## RhNbTiHf (P4mm)
r2SCAN meta-GGA results
total DOS at the Fermi energy calculated with SOC: 1.06 per eV per atom
cohesive energy including spin-orbit coupling: 6.01 eV per atom

## Al₂Co₆Hf₃ (Im-3m)
r2SCAN meta-GGA results
total DOS at the Fermi energy calculated with SOC: 0.98 per eV per atom
cohesive energy including spin-orbit coupling: 5.19 eV per atom

## Sr2IrPtZn6 (Fm-3m)
r2SCAN meta-GGA results
total DOS at the Fermi energy calculated with SOC: 0.19 per eV per atom

## AuPd₈Se₂ (Cm)
r2SCAN meta-GGA results
total DOS at the Fermi energy calculated with SOC: 0.61 per eV per atom

## Ta₂Co₃S₈ (Pbam)
r2SCAN meta-GGA results
total DOS at the Fermi energy calculated with SOC: 0.21 per eV per atom
cohesive energy including spin-orbit coupling: 4.80 eV per atom

## CuPt2Te4 (Cmmm)
r2SCAN+rVV10 results
total DOS at the Fermi energy calculated with SOC: 0.32 per eV per atom

## SrHg (Pm-3m)
r2SCAN meta-GGA results
total DOS at the Fermi energy calculated with SOC: 0.65 per eV per atom

## Y2IrGe6 (Cmce)
r2SCAN meta-GGA results
total DOS at the Fermi energy calculated with SOC: 0.21 per eV per atom

## Ba2Au3In4Ga (P-4m2)
r2SCAN meta-GGA results
total DOS at the Fermi energy calculated with SOC: 0.50 per eV per atom

## RuFePuU (F-43m)
r2SCAN meta-GGA results
total DOS at the Fermi energy calculated with SOC: 1.06 per eV per atom

## Sn₄Ca₃ (Immm)
r2SCAN meta-GGA results
total DOS at the Fermi energy calculated with SOC: 0.38 per eV per atom

## CuPt (P4/mmm)
r2SCAN meta-GGA results
total DOS at the Fermi energy calculated with SOC: 0.76 per eV per atom
cohesive energy including spin-orbit coupling: 4.66 eV per atom

## Pt₂IrMg₄ (R-3m)
r2SCAN meta-GGA results
total DOS at the Fermi energy calculated with SOC: 0.29 per eV per atom
cohesive energy including spin-orbit coupling: 3.95 eV per atom

## Al₂GaPd₂NiHf₃ (Amm2)
r2SCAN meta-GGA results
total DOS at the Fermi energy calculated with SOC: 0.24 per eV per atom

## Au₆La₂Ba (P6/mmm)
r2SCAN meta-GGA results
total DOS at the Fermi energy calculated with SOC: 0.59 per eV per atom

## Ba2CoPtN (P4/mmm)
r2SCAN meta-GGA results
total DOS at the Fermi energy calculated with SOC: 0.22 per eV per atom

## CrSnTe3 (R-3)
r2SCAN+rVV10 results
total DOS at the Fermi energy calculated with SOC: 0.46 per eV per atom

## Au₈Nb (I4/mmm)
r2SCAN meta-GGA results
total DOS at the Fermi energy calculated with SOC: 0.55 per eV per atom

## InRh₅Hf₄ (P4/mmm)
r2SCAN meta-GGA results
total DOS at the Fermi energy calculated with SOC: 0.64 per eV per atom

## Zn₂Y₅Te₂ (Cmcm)
r2SCAN+rVV10 results
total DOS at the Fermi energy calculated with SOC: 0.67 per eV per atom

## GaCo₂Hf₂ (P4/mbm)
r2SCAN meta-GGA results
total DOS at the Fermi energy calculated with SOC: 0.70 per eV per atom

## Al₄AuSr₂Si₃ (P-4m2)
r2SCAN meta-GGA results
total DOS at the Fermi energy calculated with SOC: 0.25 per eV per atom

## V₂TiNa₃Te₆ (C2/m)
r2SCAN+rVV10 results
total DOS at the Fermi energy calculated with SOC: 0.25 per eV per atom

## SnGaAg₂Ba (Imm2)
r2SCAN meta-GGA results
total DOS at the Fermi energy calculated with SOC: 0.34 per eV per atom